Computed values

HSE06 on r2SCAN geometries predicts that an In atom (bonded to 5 O; 3.53 Å from the defect) at interstitial H (charge +1; as a hydroxyl; nearest metals In at 2.6 Å, In at 2.6 Å, Ga at 2.8 Å, Zn at 3.4 Å and In at 3.5 Å) in amorphous InGaZnO4 of low density (4.75 g/cm³) (remark: such values missed their lab check, which had only other elements; a learned potential made the glass) has a ¹¹⁵In quadrupolar coupling constant C_Q of -335 MHz. r2SCAN+rVV10//rev-vdW-DF2 predicts that gaseous V2F6O2 in the saturated vapor over solid VOF3 (layered form in space group P21/c, primitive cell containing 4 formula units) (remark: the same calculation in rev-vdW-DF2 missed its lab check on differences between like compounds; melting and decomposition are ignored; the volume may be wrong, to judge by measurements) has a mole fraction x at the 1 Torr vapor-pressure temperature of 7.1e-07.